| Formula | Symmetry | Case | Method | Remark | Result |
|---|---|---|---|---|---|
| AlGeTe3 | Cmc21 | - | rev-vdW-DF2 | - | density of states within about 0.2 eV of the Fermi energy 0.458 states/eV per atom |
| Cu2AgNi | #139 | (100)-oriented surface, 7.5 Å film | r2SCAN+rVV10 | doubtful | density of states within about 0.2 eV of the Fermi energy 0.569 states/eV per atom |
| Sn3Sc4Y2O2 | #139 | (101)-oriented surface, 12.8 Å film | r2SCAN+D3(BJ) | - | work function Φ 2.9 eV |
| Sc3Te4 | #55 | S(Te) (4-fold site), 1 in 16 | BLYP | - | density of states within about 0.4 eV of the Fermi energy 0.453 states/eV per atom |
| FeLa2LiO6 | #148 | Ba(La), 1 in 8 | DFT-HSE06 | not the ground state | calculated maximum bandgap in the neighbourhood of the Fermi energy 2.176 eV; calculated E_LUMO − E_HOMO 0.000 eV; net spin magnetic moment per cell 13 Bohr magnetons; largest single-site spin moment (m_max) 2.750 Bohr magnetons |
| CoTiSi | #189 | Mg(Ti), 16.7% Mg | DFT-PBEsol | - | reflectance at 589 nm 54.58 %; real refractive index (589 nm) 3.241; 589 nm extinction coefficient 3.249; real refractive index (193 nm) 1.856; 193 nm extinction coefficient 2.057 |
| SrCa5O6 | C2/m | (010) surface, 15.4 Å film | DFT-HSE06 | - | calculated Eg^dir 3.322 eV |
| Ga3InAs2Sb2 | #25 | - | DFT (LDA) | - | density of states within about 0.4 eV of the Fermi energy 0.044 states/eV per atom |